Simulation summary

Mo2PtS3Se3 (#156); r2SCAN+rVV10; electronic DOS in a window of about ±0.2 eV centered on the Fermi energy 0.248 states/eV per atom
Ca2InGaN2 (P4mm); PET-OMat-S (machine-learned potential); GH 48.09 GPa; modulus of elasticity (Hill average) 118.2 GPa; stiffness matrix element C11 123.1 GPa; stiffness matrix element C12 44.27 GPa; stiffness matrix element C13 33.41 GPa; stiffness matrix element C33 192.8 GPa
AgYCa2Se4 (#10); HSE06; cell volume per atom 25.2 Å3/atom
Co3FeB2 (#42); r²SCAN; D_calc 8.054 g/cm3; mean distance to the closest neighbouring atom 2.115 Å; a 4.140 Å; unit-cell parameter b 7.199 Å; unit-cell edge length c 7.036 Å; mean separation ⟨d⟩ between iron and its 15 closest neighbors 2.468 Å